First-principles data

At the r²SCAN+rVV10 level, LiNO3·3H2O in Cmcm shows a mean Li Bader volume of 2.9 Å3, a mean N Bader volume of 5.9 Å3, a mean H Bader volume of 1.9 Å3 and a mean O Bader volume of 16.8 Å3.